## Ni3In2Si2 in P21/m
r²SCAN results
modulus of elasticity in shear: 34 GPa
Young's modulus of elasticity: 90 GPa

## FeGeSi30 in P1
r2SCAN+rVV10 results
modulus of elasticity in shear: 63 GPa
Young's modulus of elasticity: 156 GPa

## NH4RbCd2F6 in Pmn2_1
r2SCAN+rVV10 results
modulus of elasticity in shear: 23 GPa
Young's modulus of elasticity: 62 GPa

## RhCuAl2 in Cmme
r²SCAN results
modulus of elasticity in shear: 102 GPa
Young's modulus of elasticity: 256 GPa

## Ba4CrTiS8 in Pmc2_1
r²SCAN results
modulus of elasticity in shear: 16 GPa
Young's modulus of elasticity: 41 GPa

## HgTiO3 in P2_1/c
r²SCAN results
modulus of elasticity in shear: 33 GPa
Young's modulus of elasticity: 86 GPa

## MgSnBi2 in I-42d
r2SCAN+rVV10 results
modulus of elasticity in shear: 13 GPa
Young's modulus of elasticity: 36 GPa

## Li2Zr3N4 in P3m1
r²SCAN results
modulus of elasticity in shear: 124 GPa
Young's modulus of elasticity: 293 GPa

## Mn2Co3Ga in P-3m1
r²SCAN results
modulus of elasticity in shear: 104 GPa
Young's modulus of elasticity: 259 GPa

## Mn9Pt2B8 in Immm
r²SCAN results
modulus of elasticity in shear: 143 GPa
Young's modulus of elasticity: 350 GPa

## Ag3AlO4 in P-43n
r²SCAN results
modulus of elasticity in shear: 27 GPa
Young's modulus of elasticity: 76 GPa

## Ti6Al2N in I4/mmm
r²SCAN results
modulus of elasticity in shear: 51 GPa
Young's modulus of elasticity: 138 GPa